Computed values

According to r²SCAN, a Si dangling bond (backed by three Si, a model of the Pb1 centre) with added S near the interface of SiO2/Si(001) (0.7 Å into the Si from interface 2) (remark: one site in one model; shallow levels aren't counted; a lower structure may be missing; the passivant also bonds to other atoms) has a stable defect charge at EF − EV = 0, with EV that of Si of 1 e and a stable charge state at the Si CBM of -1 e.